Computed values

Q: What does DFT-PBEsol give for α-quartz SiO2 in P3221 (+2% biaxial strain in the (0001) plane, other dimensions held)?
A: The lowest optical phonon at the zone centre (negative if imaginary) is 106.5 cm⁻¹.

Q: What does DFT-PBE give for PbTiCSe in P3m1 (remark: doubtful: it includes the strain energy of another functional's geometry)?
A: The energy of formation is 0.04 eV/atom.

Q: What does rev-vdW-DF2 give for CdSiSb₂ in R3m?
A: The volume is 31.5 Å³/atom.

Task: estimate the Stillinger-Weber (force field) result for ordered CdSe₀.₄Te₀.₆ in I4̄m2 (remark: without LO-TO splitting).
Answer: top optical phonon 240 cm-1